Computed values

At the r2SCAN level, Mg3ZnMo4O16 (C2) shows a ΔH_mix relative to ZnMoO4 (P2/c) and MgMoO4 (P2/c) of -0.298 meV per atom.